| formula | symmetry | functional | remark | mixing energy relative to AuCoO2 and NaCoO2 in the P63/mmc structure [meV per atom] |
|---|---|---|---|---|
| Na3AuCo4O8 | Imm2 | PBEsol | doubtful: the cell and its end members may not have kept one structure | 46.50 |